{"compound": "MnPbCl6", "space_group": "R3", "system": "on the lattice of MnGeCl6", "method": "rev-vdW-DF2", "nearest-neighbor distance averaged over all atoms [angstrom]": 2.331, "mean bond length between the Pb site and its 6 nearest neighbours [angstrom]": 2.845}
{"compound": "trigonal MgCd₂Se₂Te", "space_group": "P3m1, #156", "method": "DFT-PBE", "unit cell dimension a [angstrom]": 4.454, "lattice parameter c [angstrom]": 10.88, "mass per unit volume [g/cm3]": 4.750, "nearest-neighbor distance averaged over all atoms [angstrom]": 2.670}
{"compound": "monoclinic Nb₄As₃P", "space_group": "C2, #5", "system": "-1.6% (010) biaxial strain", "method": "DFT (r2SCAN)", "strain energy per atom [meV atom⁻¹]": 9.866, "half-trace of the in-plane stress tensor (compression negative) [GPa]": -5.665}
{"compound": "KBaPbNbO6", "space_group": "F-43m", "method": "MACE-MPA-0 (machine-learned potential)", "polycrystalline longitudinal sound velocity [km s⁻¹]": 5.934, "transverse acoustic velocity v_T in polycrystalline form [km s⁻¹]": 3.390, "Debye temperature derived from elastic moduli [K]": 455.0}
{"compound": "TiCrC2", "space_group": "R-3m", "system": "+1.6% biaxial strain in the (0001) plane, other dimensions held", "method": "DFT-PBEsol", "N(E) within ~0.2 eV of E_F [states/eV per atom]": 0.543, "average Fermi velocity [10⁵ m/s]": 2.664, "strain energy per atom [meV atom⁻¹]": 10.25, "half-trace of the in-plane stress tensor (compression negative) [GPa]": 11.09}
{"compound": "orthorhombic NdCo₃In₆", "space_group": "Pmmn, #59", "method": "DFT-PBE", "unit cell dimension a [angstrom]": 4.403, "cell parameter along the b axis [angstrom]": 7.536, "lattice parameter c [angstrom]": 12.25}
{"compound": "K2BiSbTe4", "space_group": "C2/m", "method": "PET-MAD-S 1.6 (machine-learned potential)", "average volume per atom [Å3/atom]": 36.7}
{"compound": "ScAlPAs", "space_group": "Pmm2", "method": "revPBE", "formation energy from the elements [eV per atom]": -0.70}
{"compound": "palmierite-type Ba₃Nb₂O₈", "method": "HSE06@PBE", "calculated direct band gap [eV]": 6.236}
{"compound": "orthorhombic Ca₂CuNi₂O₅", "space_group": "Cmmm, #65", "method": "PBE+U", "average volume per atom [Å3/atom]": 12.3}
{"compound": "HgPbSe2", "space_group": "P3m1", "method": "DFT-PBE", "mass per unit volume [g/cm3]": 6.636, "nearest-neighbor distance averaged over all atoms [angstrom]": 2.778, "unit cell dimension a [angstrom]": 4.445, "lattice parameter c [angstrom]": 8.272, "mean bond length between the Pb site and its 4 nearest neighbours [angstrom]": 2.998}
{"compound": "Ba4AlFeNb2O12", "space_group": "Amm2", "system": "+4.5% uniaxial strain along [010], other dimensions held", "method": "hybrid DFT (HSE06)", "net spin moment [Bohr magnetons per atom]": 0.25}